* Mg2AgO6I [R3], neutral Ag vacancy, 40-atom cell: TM total magnetic moment per cell 1 μ_B, largest local spin magnetic moment μ_spin 0.159 μ_B
* Mg2ScPd2 [P-3m1], Cu substituting for Mg, 1 in 12: PBEsol substitution energy E_sub 0.9 eV
* TiV5Sn2 [P-4m2]: OFR2 electronic density of states near the Fermi level (within about 0.4 eV) 1.366 states/eV per atom
* Ba6GaBiSb [P-6]: LDA (remark: doubtful: it includes the strain energy of another functional's geometry) E_form -0.7 eV per atom
* Mg4ZnCdO6 [C2]: ωB97X excess enthalpy over a mechanical mixture of C2/c Mg2ZnO3 and C2/c Mg2CdO3 10.59 meV atom⁻¹
* SrAl2 [P6/mmm]: PET-OMat-S (machine-learned potential) E_form -0.2 eV per atom
* ScIrAl2 [Cmcm], (001)-oriented surface, 10.5 Å thick film: TM electronic density of states near the Fermi level (within about 0.2 eV) 0.523 states/eV per atom
* BiGaSe3 [P2_1/m], (110)-oriented surface, 13.9 Å thick film: PBEsol ionization energy 5.8 eV
* Sc4Rh2CoPd [R-3m], neutral B interstitial, 32-atom cell, from the pure elements: r2SCAN+rVV10 formation energy 1.1 eV
* Mn2FePt2Ni7 [Cmmm], neutral Mn vacancy (V_Mn), 24-site supercell: HSE06 largest local spin magnetic moment μ_spin 4.083 μ_B
* Sr3In8Sn3 [C2/m], neutral Sn vacancy (12-fold site), 28-atom cell: PBEsol electronic density of states near the Fermi level (within about 0.4 eV) 0.415 states/eV per atom
* CaAg2Ge2 [I4/mmm], (100)-oriented surface, 8.6 Å thick film: LDA E_vac − EF 4.2 eV
* Bi2OS2 [C2/m], ultrathin sheet, 2 monolayers: rVV10 ionization energy 5.4 eV
* Ag2Cu7Al3 [Imm2], (010)-oriented surface, 16.6 Å thick film: LDA electronic density of states near the Fermi level (within about 0.2 eV) 0.283 states/eV per atom
* YPd3Se4 [Pm-3n], neutral H at an interstitial site (H_i), 32-site supercell: r2SCAN maximum change in position of a host atom 0.182 Å
* Pb5Sn2Se7 [C2/m], (001)-oriented surface, 9.5 Å thick film: HISS ionization energy 5.0 eV
* Cd3Hg3S4Se2 [P3m1], neutral Se vacancy (V_Se) (next to 4 Hg), 36-site supercell: r2SCANh (remark: doubtful) theoretical largest gap near EF 1.388 eV
* BaRhCu2 [R3m], neutral Ba vacancy (V_Ba), 32-atom host supercell, chemical potentials taken from the elemental phases: SG4 (remark: doubtful: it includes the strain energy of another functional's geometry) formation energy 3.3 eV
* NaTaBr6 [C2/m], ultrathin sheet, 2 monolayers: HISS+SOC ionization energy 8.1 eV
* CaCu2Al [P6_3/mmc], (10-10)-oriented surface, 3.6 Å thick film: PBEsol electronic density of states near the Fermi level (within about 0.2 eV) 0.552 states/eV per atom
* CaMnF6 [C2/m], (010)-oriented surface, 8.6 Å thick film: HSEsol theoretical bandgap 3.5 eV
* CaCu4Zn2 [I4/mmm]: PET-OMat-S (machine-learned potential) lowest Γ-point phonon frequency excluding acoustic modes (imaginary reported as negative) 97.09 cm⁻¹
* La2OSe2 [Cmc2_1], (110)-oriented surface, 8.0 Å thick film: optPBE-vdW EA 3.2 eV
* InGaAl2O6 [R3m], Zn atom occupying a Ga lattice site (Zn_Ga), 1 in every 4 substituted: r2SCAN+rVV10 substitution energy E_sub 3.0 eV
* pyrite-type CdSe2, neutral Se-on-Cd antisite defect (Se_Cd), 24-atom supercell, Se-rich conditions: PBEsol formation energy 1.7 eV
* MgCdZnS3 [Cm], neutral Mg vacancy (V_Mg), 36-site supercell: PBEsol (remark: doubtful: the moment doesn't fit the electron count, so bands are partly filled on this k-mesh) total magnetic moment per cell 1.553 μ_B, largest local spin magnetic moment μ_spin 0.219 μ_B
* Mg3Bi2 [R-3c]: LAK (remark: doubtful: it includes the strain energy of another functional's geometry) E_form -0.1 eV per atom; vs observed: Mg3Bi2 (La2O3 type (D5_2), P-3m1): formation enthalpy -0.321 eV/atom (298 K)
* ordered K0.2Na0.8I [Immm], (100)-oriented surface, 4.6 Å thick film: PBEsol E_surf 0.2 J/m²
* IrPdZnSn [I-4m2], (100)-oriented surface, 10.3 Å thick film: HSE06 electronic density of states near the Fermi level (within about 0.2 eV) 0.277 states/eV per atom
* Pb3SSeTe [P2_1/m], (110)-oriented surface, 7.7 Å thick film: r2SCAN E_surf 0.2 J/m²
* La2Ru3Co [R-3m], neutral O interstitial, 24-atom cell, from the pure elements: PBEsol formation energy -2.2 eV
* Ba5Sb3 [P6_3/mcm], neutral Sb vacancy (V_Sb), 32-atom supercell, Sb-rich conditions: PBEsol formation energy 3.3 eV